DFT results

[HSE06 on r2SCAN geometries] amorphous InGaZnO4, Ga atom (with a share of the trapped electrons; neighbours O at 1.85, 1.90 and 1.93 Å; nearest metal In at 2.91 Å; 3.12 Å from the defect) at an O vacancy holding one H (charge -1; as H on metal; the missing O was bonded to 2 In and 1 Ga; nearest metals In at 1.9 Å, In at 2.5 Å, Ga at 3.1 Å, Ga at 3.7 Å and Ga at 3.8 Å) (remark: such values missed their lab check; a learned potential made the glass; it may ionize in a larger cell; metals trap two of the electrons, and in HSE06 such forms are almost never as stable as charge +1): ⁷¹Ga quadrupolar coupling constant C_Q = 11.8 MHz, EFG asymmetry parameter η = 0.64